PBEsol predicts that TiWAl4 (Amm2) has a density of states within about 0.2 eV of the Fermi energy of 0.604 states/eV per atom.